Calculated properties

Calculations on InGaB2P4 (C2) (C2 ordering) with PET-OMat-S (machine-learned potential) yield a formation energy of -0.06 eV atom⁻¹.
Calculations on VWRh10 (Imm2) with SevenNet-0 (machine-learned potential) (remark: without LO-TO splitting) yield a highest phonon wavenumber at q = 0 (without LO–TO splitting) of 207 cm^-1.
Calculations on In5P2Bi2Sb (C2) (+0.75% isotropic strain within the (001) plane) with r²SCAN yield a volume per atom of 32.4 A^3/atom.
Calculations on SrAu2GeO4 (I222) (-3% strain along [010], no Poisson relaxation) with r²SCAN yield a strain energy per atom of 6.457 meV atom⁻¹ and a uniaxial stress (tension positive) of -3.938 GPa.